According to ωB97X-D3(BJ), gaseous Zr(OMe)3(OSiMe3)⁺ (doublet, cation of: trimethoxo(trimethylsiloxo)zirconium) has a Hirshfeld atomic charge of Zr of 0.92 e, a lowest Hirshfeld charge on a single methoxo ligand of -0.16 e, a highest Hirshfeld charge on a methoxy ligand of -0.14 e, a Hirshfeld charge on the trimethylsiloxo ligand of 0.53 e, a Hirshfeld spin population ρ_spin(Zr) of 0.00 and a Hirshfeld spin on each OCH3 ligand of 0.